Formula & Case & Theory & Remark & Result \\
\hline
vacant O site near the interface of orthorhombic-phase HfO$_2$(100) on amorphous Al$_2$O$_3$ & 3.9 Å into the amorphous Al2O3 from interface 2, at a site bonded to 3 Al & DFT-HSE06 & one site in one model & net spin moment of the cell at charge +1 1 μ_B; shortest Al–Al internuclear distance across the vacancy with defect charge q = +1 2.83 Å; largest atomic Hirshfeld spin population, on Al, charge state +1 0.20 μ_B \\
near-interfacial (V_O + NH) defect in a-SiO$_2$/a-InGaZnO$_4$ heterostructure model 2 & 1.3 Å into the amorphous InGaZnO4 from interface 2 & DFT-HSE06 & one site in one model; the passivant doesn't stay bonded at the defect; the defect moves or rebonds away from this site & net spin moment of the cell at charge +5 1 μ_B; largest atomic Hirshfeld spin population, on N, charge state +5 0.53 μ_B \\
Ga dangling bond with three N back-bonds where Ge replaces the Ga, near the Si$_3$N$_4$/Al$_{0.25}$Ga$_{0.75}$N interface on the polar faces & 0.6 Å into the Al0.25Ga0.75N from interface 1, the metal face, (0001), of Al0.25Ga0.75N against Si3N4 & DFT-HSE06 & one site in one model & net spin moment of the cell at charge +1 1 μ_B; minimum bond length at the Ge atom (Ge–N bond), charge state +1 1.892 Å; IAO partial charge on Ge (charge state +1) 0.95 e; largest atomic Hirshfeld spin population, on Ge, charge state +1 0.50 μ_B \\
C dangling bond (backed by three Si, a C adatom over a second-layer C) with added Cl near the interface of SiO2 on the polar faces of 4H-SiC & 0.4 Å into the amorphous SiO2 from interface 1, the Si face, (0001), of 4H-SiC against SiO2 & DFT-HSE06 & one site in one model & net spin moment of the cell at charge +1 1 μ_B; minimum bond length at the Cl atom (Cl–C bond), charge state +1 1.719 Å; IAO partial charge on Cl (charge state +1) 0.17 e; largest atomic Hirshfeld spin population, on C, charge state +1 0.28 μ_B \\
Si_Mo–V_S complex in free-standing monolayer 2H-MoS$_2$ & - & DFT-HSE06 & such sites, shapes and spins missed their lab check & total magnetic moment (spin only) in charge state +1 1 μ_B; d$_{NN}$(Si–S), q = +1 2.19 Å; Bader charge of Si for the defect in charge state +1 2.28 e; total magnetic moment (spin only) in charge state 0 0.0 μ_B; d$_{NN}$(Si–S), q = 0 2.22 Å; Bader charge of Si for the defect in charge state 0 2.34 e \\
interstitial H near the interface of Al2O3 on cation-terminated In0.5Ga0.5As(001) & 0.1 Å into the amorphous Al2O3 from interface 1, the upper cation-terminated (001) face of In0.5Ga0.5As against Al2O3, bonded to 1 O at charge +1, bonded to 1 O at charge -1 & DFT-HSE06 & one site in one model & net spin moment of the cell at charge +1 0.00 μ_B; minimum bond length at the H atom (H–O bond), charge state +1 0.975 Å; IAO partial charge on H (charge state +1) 0.41 e \\
interstitial H near the interface of amorphous La2O3 on amorphous SiO2 & 2.8 Å into the amorphous La2O3 from interface 1, bonded to 1 La + 1 O at charge +1, bonded to 4 La at charge -1 & DFT-HSE06 & one site in one model & net spin moment of the cell at charge +1 0.00 μ_B; minimum bond length at the H atom (H–O bond), charge state +1 0.969 Å; IAO partial charge on H (charge state +1) 0.35 e \\
defect complex of an oxygen vacancy and an added nitrogen atom near the a-Al$_2$O$_3$/a-In$_3$GaZn$_2$O$_8$ heterointerface & 6.7 Å into the amorphous In3GaZn2O8 from interface 2 & DFT-HSE06 & one site in one model; its depth differs with its charge & net spin moment of the cell at charge +5 0.00 μ_B; minimum bond length at the N atom (N–O bond), charge state +5 1.190 Å; IAO partial charge on N (charge state +5) 0.28 e \\